Calculations on hexagonal PdGd2P2 (P63/mmc) with r2SCAN meta-GGA (remark: the magnetic order is undecided) yield a largest atomic magnetic moment of 7.03 μB, a μ0M of 1.57 T, an unsigned degree of spin polarisation at EF of 54 % and an energy by which FM order is favored over the best competing order of 2 meV per magnetic atom.